DFT results

formula & symmetry & method & 3p orbital population per S atom (occupied states) & normalized first moment of the occupied S 3p projected density of states about the VBM [eV] \\
\hline
Ag$_{2}$NiCr$_{2}$S$_{6}$ & C2/m & r2SCAN & 4.6 & -3.28 \\